W2Mo4AlGa (P-1), Pmmm order by HSE06 -> D(E) averaged from about 0.4 eV below to about 0.4 eV above E_F 0.362 states/eV per atom
4Hb-TaS2, -3% uniaxial strain along [1-100] by r2SCAN+rVV10 -> D(E) averaged from about 0.4 eV below to about 0.4 eV above E_F 0.488 states/eV per atom
Sn2WMoTe8 (P3m1) by TASK -> D(E) averaged from about 0.4 eV below to about 0.4 eV above E_F 0.344 states/eV per atom
Zr3Ni4Ge4 (Immm), +4.5% shear strain between [100] and [010] by SCAN+rVV10 -> D(E) averaged from about 0.4 eV below to about 0.4 eV above E_F 0.404 states/eV per atom
HfZr2TiTe8 (P2/m) by LDA -> D(E) averaged from about 0.4 eV below to about 0.4 eV above E_F 0.420 states/eV per atom
CaCu2Zn3O6 (P31m) by LDA -> D(E) averaged from about 0.4 eV below to about 0.4 eV above E_F 0.510 states/eV per atom, near-E_F spin polarization -32.48 %, largest atomic spin magnetic moment 0.580 μ_B
Sc2AsSb (R-3m), P2/m order with 50% unlike pairs by HSE06 -> D(E) averaged from about 0.4 eV below to about 0.4 eV above E_F 0.123 states/eV per atom
NiZn2O4 (Imma), -0.75% biaxial strain in the (010) plane by PBEsol (remark: doubtful: the average over energy may be far from the value at the Fermi level itself, and can even change the other way) -> D(E) averaged from about 0.4 eV below to about 0.4 eV above E_F 0.378 states/eV per atom
Ru2CuAl2Ga (I4/mmm) by MVS -> D(E) averaged from about 0.4 eV below to about 0.4 eV above E_F 0.403 states/eV per atom
IrCoNi2Al4 (Pmm2) by PBEsol -> D(E) averaged from about 0.4 eV below to about 0.4 eV above E_F 0.470 states/eV per atom
UPdSb2 (P4/nmm), +3% biaxial strain in the (001) plane, other dimensions held by r2SCAN -> D(E) averaged from about 0.4 eV below to about 0.4 eV above E_F 0.690 states/eV per atom, largest atomic spin magnetic moment 2.394 μ_B
Au2CuAlTe4 (Fmm2) by PBEsol -> D(E) averaged from about 0.4 eV below to about 0.4 eV above E_F 0.489 states/eV per atom
FeNb2S6 (Cm), Cm order with 56% unlike pairs by PBEsol -> D(E) averaged from about 0.4 eV below to about 0.4 eV above E_F 0.258 states/eV per atom, near-E_F spin polarization -5.51 %, largest atomic spin magnetic moment 0.785 μ_B
NpSi (P21/m), +3% biaxial strain in the (100) plane by PBEsol+SOC -> D(E) averaged from about 0.4 eV below to about 0.4 eV above E_F 2.172 states/eV per atom, largest atomic spin magnetic moment 2.913 μ_B, maximum absolute site-resolved orbital moment m_orb 1.833 μ_B
Sc3Sb2Te (P63/mmc), +2% uniaxial strain along [1-100] by PBEsol -> D(E) averaged from about 0.4 eV below to about 0.4 eV above E_F 0.406 states/eV per atom, energy difference ΔE with respect to the unstrained lattice 2.277 meV atom⁻¹, uniaxial normal stress (compression negative) 1.551 GPa
NbVS4 (C2/m) by LDA -> D(E) averaged from about 0.4 eV below to about 0.4 eV above E_F 0.691 states/eV per atom, near-E_F spin polarization -6.00 %, largest atomic spin magnetic moment 0.680 μ_B
Ti3V3MoCo (R-3) by SG4 -> D(E) averaged from about 0.4 eV below to about 0.4 eV above E_F 1.214 states/eV per atom
TiVMn4 (P-3m1), on the lattice of TiNbMn4 by r2SCAN -> D(E) averaged from about 0.4 eV below to about 0.4 eV above E_F 1.377 states/eV per atom
Ni3GaVSe8 (R3m), on the lattice of Mn3GaVSe8 by PBEsol -> D(E) averaged from about 0.4 eV below to about 0.4 eV above E_F 0.536 states/eV per atom
SnAu2H8 (P-1), +1.6% uniaxial strain along [100] by r2SCAN+D3(BJ) (remark: doubtful: the average over energy may be far from the value at the Fermi level itself, and can even change the other way) -> D(E) averaged from about 0.4 eV below to about 0.4 eV above E_F 0.034 states/eV per atom
InNaO (Pmmm), at 2.5 GPa by PBEsol -> D(E) averaged from about 0.4 eV below to about 0.4 eV above E_F 0.226 states/eV per atom
Ti5Mo3C2N2 (C2) by optPBE-vdW -> D(E) averaged from about 0.4 eV below to about 0.4 eV above E_F 0.676 states/eV per atom
Nb2MoReSe8 (P3m1), -1% biaxial strain in the (0001) plane by SCAN+rVV10 -> D(E) averaged from about 0.4 eV below to about 0.4 eV above E_F 0.505 states/eV per atom, energy difference ΔE with respect to the unstrained lattice 3.161 meV atom⁻¹, ⟨σ_∥⟩ (tension positive) -2.182 GPa
LiMoPO (Pmma) by r2SCAN-L -> D(E) averaged from about 0.4 eV below to about 0.4 eV above E_F 0.594 states/eV per atom